Calculated properties

DFT-r2SCAN predicts that a neutral Cu monovacancy (V_Cu) (site 2 of 3) in Cu₆NbWTe₈ [P4̄m2] (32 atoms/cell) has a D(E) averaged from about 0.4 eV below to about 0.4 eV above EF of 0.428 states/eV per atom.

r2SCAN+SOC gives LaSc₂Zn [P4/mmm] a D(E) averaged from about 0.4 eV below to about 0.4 eV above EF of 1.139 states/eV per atom.

OFR2 gives a Ge-on-Ga substitution (Ge_Ga) in Mg₂PtGaO₆ [R3] (site fraction 1/4) a D(E) averaged from about 0.4 eV below to about 0.4 eV above EF of 0.396 states/eV per atom.

mBEEF predicts that neutral C at an interstitial site (Cᵢ) in Ag₂In₆Sn [Cm] (27 atoms/cell) has a D(E) averaged from about 0.4 eV below to about 0.4 eV above EF of 0.390 states/eV per atom.

GAM gives Nb₃FeCu [Fmmm] a D(E) averaged from about 0.4 eV below to about 0.4 eV above EF of 1.132 states/eV per atom.

DFT-r2SCAN gives Sc₃Ti₂TaN₆ [C2/m] a D(E) averaged from about 0.4 eV below to about 0.4 eV above EF of 0.327 states/eV per atom.

DFT-PBEsol gives a neutral Au interstitial in Ba2NiAuAs2 [P-6m2] (24-atom cell) (remark: doubtful: a label or description may not fit the structure that was computed) a D(E) averaged from about 0.4 eV below to about 0.4 eV above EF of 0.382 states/eV per atom.

DFT-HSE06 predicts that Nb₂WSi₆ [C222] has a D(E) averaged from about 0.4 eV below to about 0.4 eV above EF of 0.219 states/eV per atom, a shear modulus (VRH average) of 168.5 GPa, an E_VRH of 398.3 GPa and a Poisson's ratio νH in the Hill approximation of 0.182.

rVV10 predicts that a Zr-on-W substitution (Zr_W) in WGe₂ (tungsten digermanide) [I4/mmm] (site fraction 1/9) has a D(E) averaged from about 0.4 eV below to about 0.4 eV above EF of 0.300 states/eV per atom.

DFT-PBEsol predicts that a C-on-P substitution (C_P) in YCo₂P₂ [P3̄m1] (site fraction 1/12) has a D(E) averaged from about 0.4 eV below to about 0.4 eV above EF of 0.659 states/eV per atom.

DFT-HSE06 gives a Ni-on-Mn substitution (Ni_Mn) (site 1 of 2) in Mn₂FeCoN₄ [I4̄] (site fraction 1/8) a D(E) averaged from about 0.4 eV below to about 0.4 eV above EF of 0.340 states/eV per atom.

DFT-PBEsol predicts that a sheet of Hf2Ti2Se7Te has a D(E) averaged from about 0.4 eV below to about 0.4 eV above EF of 0.324 states/eV per atom.

r2SCAN+SOC gives Pd substituting for Co in SrCo2Ga9 [P6/mmm] (1 in 4) a D(E) averaged from about 0.4 eV below to about 0.4 eV above EF of 0.247 states/eV per atom.

HISS gives TaNb₅In₂ [I4/mmm] a D(E) averaged from about 0.4 eV below to about 0.4 eV above EF of 0.422 states/eV per atom and an E_mix (ref. Ta₃In and Nb₃In, both P4/mmm) of -3.589 meV per atom.

DFT-HSE06 gives a neutral Sn monovacancy (V_Sn) (site 3 of 3) in LaTa₆Sn₆ [P6/mmm] (26 atoms/cell) a D(E) averaged from about 0.4 eV below to about 0.4 eV above EF of 0.335 states/eV per atom.

DFT-HSE06 gives LiCo₆Ge₆ [P6/mmm] a D(E) averaged from about 0.4 eV below to about 0.4 eV above EF of 0.299 states/eV per atom.

HISS gives the neutral Ag self-interstitial (Agᵢ) in SrAg₂BiF₈ [P1̄] (36 atoms/cell) (remark: doubtful: the average over energy may be far from the value at the Fermi level itself, and can even change the other way) a D(E) averaged from about 0.4 eV below to about 0.4 eV above EF of 0.356 states/eV per atom.

DFT-HSE06 gives a W-on-Sc substitution (W_Sc) in MgSc₂Al₉ [P4/mmm] (site fraction 1/8) a D(E) averaged from about 0.4 eV below to about 0.4 eV above EF of 0.330 states/eV per atom.

rev-vdW-DF2 gives Cd substituting for Cu in Pt7Cu [Fm-3m] (1 in 4) a D(E) averaged from about 0.4 eV below to about 0.4 eV above EF of 1.120 states/eV per atom.

DFT-r2SCAN gives an Al-on-Zn substitution (Al_Zn) in NbPt₉Zn₂ [P4/mmm] (site fraction 1/4) a D(E) averaged from about 0.4 eV below to about 0.4 eV above EF of 0.537 states/eV per atom.

MS-PBEl gives neutral As on the Te site (As_Te) in YAsTe [P4/nmm] (48 atoms/cell) (remark: doubtful: the cells may differ in a second way, such as a distortion that only some of them made, so their differences needn't come from the stated change) a D(E) averaged from about 0.4 eV below to about 0.4 eV above EF of 0.291 states/eV per atom.

DFT-r2SCAN predicts that a neutral C monovacancy (V_C) (site 1 of 4) in Ge₇SiC₄ [P3m1] (36 atoms/cell) has a D(E) averaged from about 0.4 eV below to about 0.4 eV above EF of 0.150 states/eV per atom.

DFT-r2SCAN predicts that a neutral Pd vacancy (site 3 of 5) in ScVPd14 [P4/mmm] (32-atom cell) has a D(E) averaged from about 0.4 eV below to about 0.4 eV above EF of 1.100 states/eV per atom, a near-EF spin polarization of 18.82 % and a largest single-site spin moment (m_max) of 1.791 μ_B.

DFT-PBEsol predicts that a Sn-on-Si substitution (Sn_Si) in Ge₃SiC₄ [Pm] (site fraction 1/4) has a D(E) averaged from about 0.4 eV below to about 0.4 eV above EF of 0.238 states/eV per atom.